Simulation summary

Formula & System & Theory & Remark & Log10 of the rate constant of desorption of the gaseous product in s⁻¹ (250 °C) & Log10 of the reaction probability per collision (250 °C) \\
\hline
amorphous SiO2 with 4.1 OH per nm² & reaction O-H* + HfCl4 → O-HfCl3* + HCl at a full inhibitor layer of 1,3-dimethylimidazol-2-ylidene (bound by IMe + H* → C5H9N2*; 0.7 per nm²), 1.45 nm² cell, gas at 10 Pa & transition-state theory on r2SCAN+rVV10 & not checked against measurements; one patch of a glass that a learned potential made; the slab has a lower form; with estimated vibrations & 12.6 & 0.0 \\
amorphous Si3N4 with 4.3 NH2 and 4.3 NH per nm² & reaction N-H* + Ru(EtCp)2 → N-Ru(EtCp)* + EtCpH (Ru(EtCp)2 = bis(ethylcyclopentadienyl)ruthenium) at a full inhibitor layer of 1,2,4-triazole (bound by triazole + NH2* → C2H2N3* + NH3; 3.4 per nm²), 1.16 nm² cell, gas at 10 Pa & transition-state theory on r2SCAN+rVV10 & not checked against measurements; its edge-sharing tetrahedra may be unusually reactive; one patch of a glass that a learned potential made; the slab has a lower form; with estimated vibrations & 10.6 & -27.7 \\